elementary step CH3CH2CH* → CH3CH2C* + H* on the Al/Cu-terminated θ-CuAl2(101) surface; harmonic transition-state theory on r2SCAN+rVV10//rev-vdW-DF2 (remark: the same calculation in rev-vdW-DF2 missed its lab check on barriers); log10 of the forward rate constant in s⁻¹ (200 °C): 2.3; log10 of the forward rate constant in s⁻¹ (300 °C): 4.1; log10 of the forward rate constant in s⁻¹ (400 °C): 5.5; log10 of the backward rate constant in s⁻¹ (300 °C, per site at unit coverages): 6.3
the reaction Hf(NH)F2* + H* → Hf(NH)F* + HF* on Hf/N-terminated HfN(100); harmonic transition-state theory on RPBE//rev-vdW-DF2 (remark: freeing the products takes more than this barrier; a lower minimum lies just before the saddle; a reactant or product has no intact minimum); log10 of the forward rate constant in s⁻¹ (200 °C, per site at unit coverages): -15.9; log10 of the forward rate constant in s⁻¹ (300 °C, per site at unit coverages): -10.8; log10 of the forward rate constant in s⁻¹ (400 °C, per site at unit coverages): -7.2
reaction TiCpCl3* → TiCpCl2* + Cl* on Al-terminated γ-TiAl(110) precovered with 5.8 C2H5 per nm², simulation cell of 1.37 nm² in the surface plane; harmonic transition-state theory on rev-vdW-DF2 (remark: this method missed its lab check on clean surfaces' barriers; the surface itself rearranges; the layer rearranges into a higher form than its reference, and a lower one may exist; may include a further rebuilding of the surface; a lower path, on which other bonds change too, may exist; may be too fast, as any rise to the separated fragments isn't counted); log10 of the forward rate constant in s⁻¹ (200 °C): -5.1; log10 of the forward rate constant in s⁻¹ (300 °C): -1.9; log10 of the forward rate constant in s⁻¹ (400 °C): 0.3; log10 of the reaction probability per collision from the gas (300 °C, if the layer doesn't block it): -14.5
HCOOH* decomposition to COOH* and H* on the (110) face of molybdenum carrying 2.3 acetylacetonate groups per square nanometer, 1.75 nm² cell, acac: acetylacetonate; harmonic transition-state theory on RPBE//rev-vdW-DF2 (remark: the layer has a lower arrangement that the search missed; the saddle is mainly another motion than the bond's breaking; the reactant is unbound in this method, so this means little); log10 of the forward rate constant in s⁻¹ (200 °C): 13.0; log10 of the forward rate constant in s⁻¹ (300 °C): 13.1; log10 of the forward rate constant in s⁻¹ (400 °C): 13.1
the reaction SiHCl3* → SiHCl2* + Cl* on Si-terminated tetragonal WSi2(112) precovered with 14.5 F per nm², 1.24 nm² cell; harmonic transition-state theory on rev-vdW-DF2 (remark: this method missed its lab check on clean surfaces' barriers; the surface itself rearranges; the layer rearranges into a lower form than its reference; the layer has a lower arrangement that the search missed; counts from the reactant's rearranged layer; the top may be too high, as its layer is in a higher form than the reactant's; may include a further rebuilding of the surface; only an estimate, as no saddle converged); log10 of the forward rate constant in s⁻¹ (200 °C): -11.7; log10 of the forward rate constant in s⁻¹ (300 °C): -7.5; log10 of the forward rate constant in s⁻¹ (400 °C): -4.6
reaction AlH2(N(CH3)2)* → AlH(N(CH3)2)* + H* on Al/Cu-terminated η2-CuAl(001) (axes b < c < a); harmonic transition-state theory on RPBE//rev-vdW-DF2; log10 of the forward rate constant in s⁻¹ (200 °C): 5.9; log10 of the forward rate constant in s⁻¹ (300 °C): 7.1; log10 of the forward rate constant in s⁻¹ (400 °C): 8.0; log10 of the backward rate constant in s⁻¹ (300 °C, per site at unit coverages): 7.7; log10 of the reaction probability per collision from the gas (300 °C): 0.0
surface reaction Si3H8* → SiH3SiH2SiH2* + H* on NiSi (111), Ni/Si-terminated, carrying 1.9 EtCp per nm² beforehand, simulation cell of 1.54 nm² in the surface plane; harmonic transition-state theory on optB88-vdW//rev-vdW-DF2 (remark: the same calculation in rev-vdW-DF2 missed its lab check on clean surfaces' barriers; a lower path, on which other bonds change too, may exist); log10 of the forward rate constant in s⁻¹ (200 °C): 5.0; log10 of the forward rate constant in s⁻¹ (300 °C): 6.3; log10 of the forward rate constant in s⁻¹ (400 °C): 7.2; log10 of the backward rate constant in s⁻¹ (300 °C, per site at unit coverages): -4.9; log10 of the reaction probability per collision from the gas (300 °C, if the layer doesn't block it): -5.8
reaction Hf(N(CH3)2)4* → Hf(CH3NCH2)(N(CH3)2)3* + H* on Si-terminated HfSi(210) (axes b < c < a); harmonic transition-state theory on RPBE//rev-vdW-DF2 (remark: the reactant is unbound in this method, so this means little); log10 of the forward rate constant in s⁻¹ (200 °C): 4.7; log10 of the forward rate constant in s⁻¹ (300 °C): 6.1; log10 of the forward rate constant in s⁻¹ (400 °C): 7.2
the reaction SiHF3* → SiHF2* + F* on Rh(100); harmonic transition-state theory on RPBE//rev-vdW-DF2 (remark: it probably has a faster way to split; DFT didn't follow the whole path; the reactant is unbound in this method, so this means little); log10 of the forward rate constant in s⁻¹ (200 °C): 0.8; log10 of the forward rate constant in s⁻¹ (300 °C): 2.7; log10 of the forward rate constant in s⁻¹ (400 °C): 4.1
the reaction CH3O* → CH3* + O* on Al-terminated D023-ZrAl3(110); harmonic transition-state theory on r2SCAN+rVV10//rev-vdW-DF2 (remark: the same calculation in rev-vdW-DF2 missed its lab check on barriers); log10 of the forward rate constant in s⁻¹ (200 °C): 0.0; log10 of the forward rate constant in s⁻¹ (300 °C): 2.4; log10 of the forward rate constant in s⁻¹ (400 °C): 4.2; log10 of the backward rate constant in s⁻¹ (300 °C, per site at unit coverages): -7.1
reaction Ru(cod)(CO)3* → Ru(cod)(CO)2* + CO* on Ru(0001) precovered with 7.5 O per nm², 1.59 nm² cell, cod: 1,5-cyclooctadiene; harmonic transition-state theory on r2SCAN+rVV10//rev-vdW-DF2 (remark: the same calculation in rev-vdW-DF2 missed its lab check on clean surfaces' barriers; a ligand is bound by another atom than usual; the barrier may be far too high, as the path may not begin at the reactant's lowest pose; may be too fast, as any rise to the separated fragments isn't counted); log10 of the forward rate constant in s⁻¹ (200 °C): 7.4; log10 of the forward rate constant in s⁻¹ (300 °C): 8.4; log10 of the forward rate constant in s⁻¹ (400 °C): 9.2
the reaction Al(CH3CH(CH2)CH3)Cl* → AlCl* + CH3CH(CH2)CH3* on Al-terminated Ni2Al3(10-11); harmonic transition-state theory on optB88-vdW//rev-vdW-DF2 (remark: the same calculation in rev-vdW-DF2 missed its lab check on barriers; the barrier may be too low, as DFT didn't follow the whole path); log10 of the forward rate constant in s⁻¹ (200 °C): 7.8; log10 of the forward rate constant in s⁻¹ (300 °C): 8.6; log10 of the forward rate constant in s⁻¹ (400 °C): 9.2; log10 of the backward rate constant in s⁻¹ (300 °C, per site at unit coverages): 4.7
reaction Ir(EtCp)(chd)* → Ir(cyclo[CH2CHCHCHCHCH])(EtCp)* + H* on Ir(111) precovered with 3.7 NH per nm², 1.61 nm² cell, chd: 1,3-cyclohexadiene; harmonic transition-state theory on r2SCAN+rVV10//rev-vdW-DF2 (remark: the same calculation in rev-vdW-DF2 missed its lab check on clean surfaces' barriers; the layer has a lower arrangement that the search missed; the search may have missed a lower arrangement of the layer; may be too fast, as any rise to the separated fragments isn't counted); log10 of the forward rate constant in s⁻¹ (200 °C): 4.4; log10 of the forward rate constant in s⁻¹ (300 °C): 5.9; log10 of the forward rate constant in s⁻¹ (400 °C): 7.0
the reaction SiCH3* + H* → CH4* + Si* on Sc/Si-terminated ScSi(010) (axes c < a < b); harmonic transition-state theory on optB88-vdW//rev-vdW-DF2 (remark: the same calculation in rev-vdW-DF2 missed its lab check on barriers; only an estimate, as no saddle converged); log10 of the forward rate constant in s⁻¹ (200 °C, per site at unit coverages): 1.4; log10 of the forward rate constant in s⁻¹ (300 °C, per site at unit coverages): 3.5; log10 of the forward rate constant in s⁻¹ (400 °C, per site at unit coverages): 5.0; log10 of the backward rate constant in s⁻¹ (300 °C, per site at unit coverages): -0.2
dissociation of adsorbed Pt(CH3)2(CO)2 into adsorbed Pt(CH2)(CH3)(CO)2 and adsorbed H on the Si-terminated (011) surface of PtSi (b < a < c setting) precovered with 15.8 Si per nm², simulation cell of 1.58 nm² in the surface plane; harmonic transition-state theory on rev-vdW-DF2 (remark: this method missed its lab check on clean surfaces' barriers; the surface itself rearranges; the search may have missed a lower arrangement of the layer; a lower path, on which other bonds change too, may exist; may be too fast, as any rise to the separated fragments isn't counted); log10 of the forward rate constant in s⁻¹ (200 °C): -0.9; log10 of the forward rate constant in s⁻¹ (300 °C): 1.4; log10 of the forward rate constant in s⁻¹ (400 °C): 3.1; log10 of the reaction probability per collision from the gas (300 °C): -7.0
scission of surface-bound Ru(CO)2 into surface-bound Ru(CO) and CO on the Al/Ru termination of RuAl(110); harmonic transition-state theory on rev-vdW-DF2 (remark: this method missed its lab check on barriers); log10 of the forward rate constant in s⁻¹ (200 °C): 9.3; log10 of the forward rate constant in s⁻¹ (300 °C): 10.0; log10 of the forward rate constant in s⁻¹ (400 °C): 10.5; log10 of the backward rate constant in s⁻¹ (300 °C, per site at unit coverages): 12.1
reaction Al(N(CH3)2)3* → Al(N(CH3)2)2* + N(CH3)2* on Al/Sc-terminated Al3Sc(111) precovered with 10.3 Sc per nm², simulation cell of 2.03 nm² in the surface plane; harmonic transition-state theory on rev-vdW-DF2 (remark: this method missed its lab check on clean surfaces' barriers; the surface itself rearranges; may be too fast, as any rise to the separated fragments isn't counted); log10 of the forward rate constant in s⁻¹ (200 °C): 10.6; log10 of the forward rate constant in s⁻¹ (300 °C): 11.0; log10 of the forward rate constant in s⁻¹ (400 °C): 11.2; log10 of the reaction probability per collision from the gas (300 °C): 0.0
reaction Rh(CH2CHCH2)(CO)2* → Rh(CH2CHCH2)(CO)* + CO* on Si-terminated MnP-type RhSi(011) (axes b < a < c) precovered with 3.8 CH2CHCH2 per nm², simulation cell of 1.58 nm² in the surface plane; harmonic transition-state theory on r2SCAN+rVV10//rev-vdW-DF2 (remark: the same calculation in rev-vdW-DF2 missed its lab check on clean surfaces' barriers; the layer has a lower arrangement that the search missed; the layer rearranges into a higher form than its reference, and a lower one may exist; may be too fast, as any rise to the separated fragments isn't counted); log10 of the forward rate constant in s⁻¹ (200 °C): 9.7; log10 of the forward rate constant in s⁻¹ (300 °C): 10.5; log10 of the forward rate constant in s⁻¹ (400 °C): 11.0
SiH3SiH2(ads) → SiH3(ads) + SiH2(ads) on Mo5Si3(110) with Si termination; harmonic transition-state theory on optB88-vdW//rev-vdW-DF2 (remark: the same calculation in rev-vdW-DF2 missed its lab check on barriers); log10 of the forward rate constant in s⁻¹ (200 °C): 8.2; log10 of the forward rate constant in s⁻¹ (300 °C): 9.0; log10 of the forward rate constant in s⁻¹ (400 °C): 9.5
reaction C2* → 2 C* on Al/Co-terminated CoAl(110) precovered with 3.3 I per nm², simulation cell of 0.91 nm² in the surface plane; harmonic transition-state theory on RPBE//rev-vdW-DF2 (remark: the barrier may be too high, as the path starts above the reactants' lowest state; the saddle has no imaginary mode on a rigid slab; the surface itself rearranges); log10 of the forward rate constant in s⁻¹ (200 °C): -11.0; log10 of the forward rate constant in s⁻¹ (300 °C): -6.9; log10 of the forward rate constant in s⁻¹ (400 °C): -3.9; log10 of the backward rate constant in s⁻¹ (300 °C, per site at unit coverages): -5.6
the reaction cyclo[CH(SiI)CHCHCHCH]* → cyclo[CH(Si)CHCHCHCH]* + I* on Mo/Si-terminated tetragonal MoSi2(110); harmonic transition-state theory on rev-vdW-DF2 (remark: this method missed its lab check on barriers; no saddle, as the path falls straight to the products); log10 of the forward rate constant in s⁻¹ (200 °C): 10.2; log10 of the forward rate constant in s⁻¹ (300 °C): 10.9; log10 of the forward rate constant in s⁻¹ (400 °C): 11.4; log10 of the backward rate constant in s⁻¹ (300 °C, per site at unit coverages): 12.2
surface dissociation step CH3F* + * → CH3* + F* on Si/Ti-terminated Ti5Si3(0001); harmonic transition-state theory on rev-vdW-DF2 (remark: this method missed its lab check on barriers; the program warned about an electronic state); log10 of the forward rate constant in s⁻¹ (200 °C): 9.1; log10 of the forward rate constant in s⁻¹ (300 °C): 9.8; log10 of the forward rate constant in s⁻¹ (400 °C): 10.4; log10 of the backward rate constant in s⁻¹ (300 °C, per site at unit coverages): -23.3; log10 of the reaction probability per collision from the gas (300 °C): -0.7
CoCl2* dissociation into CoCl* and Cl* on Si-terminated CoSi2(111) with 10.8 preadsorbed H atoms per nm², simulation cell of 1.12 nm² in the surface plane; harmonic transition-state theory on RPBE//rev-vdW-DF2; log10 of the forward rate constant in s⁻¹ (200 °C): 0.8; log10 of the forward rate constant in s⁻¹ (300 °C): 2.9; log10 of the forward rate constant in s⁻¹ (400 °C): 4.4; log10 of the backward rate constant in s⁻¹ (300 °C, per site at unit coverages): -1.1; log10 of the reaction probability per collision from the gas (300 °C, if the layer doesn't block it): 0.0
transfer of a single fluorine atom from adsorbed Al(CH3CH(CH2)CH3)F2 to the aluminum-terminated NiAl(100) surface leaving adsorbed Al(CH3CH(CH2)CH3)F; harmonic transition-state theory on RPBE//rev-vdW-DF2; log10 of the forward rate constant in s⁻¹ (200 °C): 10.1; log10 of the forward rate constant in s⁻¹ (300 °C): 10.7; log10 of the forward rate constant in s⁻¹ (400 °C): 11.0; log10 of the backward rate constant in s⁻¹ (300 °C, per site at unit coverages): 9.3; log10 of the reaction probability per collision from the gas (300 °C): 0.0